Computed values

HLE17 gives SiC (silicon carbide) (No. 44) a theoretical minimum direct band gap of 2.580 eV. Experiment gives SiC (cubic, F-43m) a smallest direct gap of 6.0 eV (300 K).